Computed values

Task: estimate the DD-PBE0 on HSE06 geometries result for a Ca$_{Sn}$ center in tetragonal rutile SnO$_2$ (charge 0, spin 1, about C2v symmetry, nucleus: Sn with 6 O at 1.99 to 2.08 Å, 4.78 Å from the atom with the most spin, mean of 2 alike) (remark: the isotropic part lacks core polarization).
Answer: ¹¹⁹Sn isotropic hyperfine parameter 6.32 MHz and anisotropic part (A∥ − a)/2 of the ¹¹⁹Sn hyperfine interaction 0.10 MHz

Task: estimate the r²SCAN on HSE06 geometries result for N$_{O}$–Sn$_{Hf}$ in monoclinic HfO$_2$ (P2$_1$/c, No. 14) (charge +2, spin 1/2, on the O site with 3 Hf at a mean 2.08 Å, about C1 symmetry, nucleus: Sn with 6 O at 2.01 to 2.21 Å, part of the defect, 3.15 Å from the atom with the most spin) (remark: the isotropic part lacks core polarization).
Answer: ¹¹⁹Sn isotropic hyperfine parameter -3.38 MHz and anisotropic part (A∥ − a)/2 of the ¹¹⁹Sn hyperfine interaction -0.97 MHz

Task: estimate the PBEsol on HSE06 geometries result for Mg on C's site next to Sn on C's site in C (Fd-3m) (charge +1, spin 1/2, about Cs symmetry, nucleus: Sn with 6 C at 1.97 to 2.31 Å and 1 Mg at 2.26 Å, part of the defect, 1.99 Å from the atom with the most spin) (remark: the isotropic part lacks core polarization).
Answer: ¹¹⁹Sn isotropic hyperfine parameter 346 MHz and anisotropic part (A∥ − a)/2 of the ¹¹⁹Sn hyperfine interaction -46.0 MHz

Task: estimate the r²SCAN on HSE06 geometries result for Sn on Si's site next to interstitial Cu in diamond cubic Si (Fd-3m) (charge 0, spin 1/2, about C2v symmetry, nucleus: Sn with 4 Si at 2.53 to 2.59 Å and 1 Cu at 2.77 Å, part of the defect, 2.77 Å from the atom with the most spin) (remark: probably depends on the cell's size; the isotropic part lacks core polarization).
Answer: ¹¹⁹Sn isotropic hyperfine parameter -259 MHz and anisotropic part (A∥ − a)/2 of the ¹¹⁹Sn hyperfine interaction -1.71 MHz

Task: estimate the r²SCAN on HSE06 geometries result for Sn$_{Ge}$–V$_{Si}$ in zinc-blende SiGe (an ordered alloy, charge +1, spin 1/2, about Cs symmetry, nucleus: Sn with 3 Si at 2.68 to 2.71 Å, part of the defect, 3.21 Å from the atom with the most spin) (remark: sensitive to the k-mesh; rough, as it's sensitive to the k-mesh; the isotropic part lacks core polarization).
Answer: ¹¹⁹Sn isotropic hyperfine parameter 122 MHz and anisotropic part (A∥ − a)/2 of the ¹¹⁹Sn hyperfine interaction 15.2 MHz

Task: estimate the DD-PBE0 on HSE06 geometries result for Fe$_{Ga}$–Sn$_{Ga}$ in β-Ga$_2$O$_3$ (charge +1, spin 5/2, on the Ga site with 6 O at a mean 2.00 Å and the Ga site with 6 O at a mean 2.00 Å, about C1 symmetry, nucleus: Sn with 6 O at 2.01 to 2.10 Å, part of the defect, 3.19 Å from the atom with the most spin) (remark: the isotropic part lacks core polarization).
Answer: ¹¹⁹Sn isotropic hyperfine parameter 2.30 MHz and anisotropic part (A∥ − a)/2 of the ¹¹⁹Sn hyperfine interaction -0.81 MHz